DFT results

α-gallia, argon interstitial defect
functional: DD-RSH-CAM
remark: the guest may have taken a host atom's site
distance from the Ar atom to its nearest neighbour, Ga (charge +4): 2.33 Å